Calculated properties

Calculations on tetragonal Ba$_2$F$_7$KLi$_2$ (I4/mmm) with r2SCAN+rVV10 yield an average volume per atom of 14.4 Å³ per atom.

With r2SCAN meta-GGA, we obtain for La2GaAl3 (P-6m2) a formation energy of -0.60 eV per atom.

With r2SCAN meta-GGA, we obtain for tetragonal ReSi$_8$W$_3$ (P4/mmm) a computed energy band gap of 0.00 eV.

Calculations on orthorhombic NV$_2$Zn (001) (Cmcm) with DFT (PBEsol) yield a WF of 4.24 eV.

With vdW-DF3-opt2, we obtain for monoclinic AsP$_3$ (Pm) a theoretical density of 3.41 g/cm3 and an E$_{hull}$ (compound itself excluded from the hull) of 45 meV atom⁻¹.

With r2SCAN meta-GGA, we obtain for orthorhombic AlLiMg$_2$S$_4$ (Pmn2$_1$) a CB to CB+1 separation ΔE at the CBM k-point of 0.75 eV, a minimum splitting between the top two valence bands near the VBM of 0.00 eV, a hole effective mass in the lightest direction of 1.27 mₑ, a highest hole effective mass in any crystal direction of 3.52 mₑ, an absolute VBM offset between spin channels of 0.00 eV and a VB1–VB2 splitting at the VBM of 0.03 eV.

With r2SCAN meta-GGA, we obtain for W2C (P-31m) an average volume per atom of 12.5 Å³ per atom.

Calculations on tetragonal B$_{10}$C$_{10}$Ca$_4$Th (001) (P4/m) with r2SCAN meta-GGA yield an adsorption energy of intact CH$_4$ (r²SCAN) of -0.25 eV.

With r2SCAN+rVV10, we obtain for BaBi2Ru8O24 (Cm) a layer exfoliation energy of 22.1 meV/Å^2.

With HSEsol, we obtain for triclinic Al$_6$Ba$_{16}$CuNbS$_{40}$Sb$_8$ (P1) a computed energy band gap of 1.48 eV.

With r2SCAN+U, we obtain for tetragonal scheelite BiVO4 (I41/a) a K$_0$ of 139 GPa. Measurements on BiVO4 (C2/c) find a bulk modulus of 150 GPa.

Calculations on hexagonal AcAl$_3$ (P6$_3$/mmc) with r2SCAN meta-GGA yield an average volume per atom of 24.4 Å³ per atom.

Calculations on tetragonal Ce$_4$NiSb$_4$ (I$\bar{4}$2m) with r2SCAN meta-GGA yield an average energy of a set of vacancies of 2.49 eV.

With r2SCAN+rVV10, we obtain for triclinic ordered Ga$_{0.5}$Al$_{1.5}$Te$_3$ ($\bar{3}$31) (P1) a surface energy per unit area of 0.49 J/m2.

With r2SCAN meta-GGA, we obtain for interstitial Na in NaGaSi2O6 (C2/c) an E$_b$ of one added Na atom of -1.78 eV and a voltage on addition of one Na atom of -1.78 V.

With r2SCAN meta-GGA, we obtain for tetragonal InLu$_2$Pd$_2$ (P4/mbm) a computed energy band gap of 0.00 eV.